Computed values

Crystal	Space group	System	Method	Theoretical bandgap [eV]
C4H5ClN2O4	P21/c	at 4.5 GPa	revPBE0	5.62
Sb4S3	R-3m	-1% biaxial strain in the (0001) plane	LDA	0.00
KBaAs	P-62m, No. 189	-	HSE06	1.19
SrCaCu4O6	Pmm2	-	PBEsol	0.00
Re<sub>5</sub>Fe<sub>3</sub>	Cmmm, No. 65	-	HSE06	0.00
Ti4NbW3Cu4	P-1	at 5 GPa	HSE06	0.00
C<sub>12</sub>H<sub>4</sub>N<sub>2</sub>Te<sub>2</sub>	P-1, No. 2	-	HISS	1.23
Al<sub>3</sub>N<sub>2</sub>As	I-4m2, No. 119	-0.75% isotropic strain within the (001) plane	HSEsol	0.00